DFT results

HSE06 on r2SCAN geometries predicts that an O atom (bonded to 1 In, 1 Ga and 1 Zn at 1.89 to 2.04 Å) in low-density amorphous InGaZnO₄ (4.75 g/cm³) (defect-free, quenched sample 7) (remark: such values missed their lab check; a learned potential made the glass; the sign means little, as η is near 1) has a quadrupole coupling C_Q of ¹⁷O of -4.11 MHz.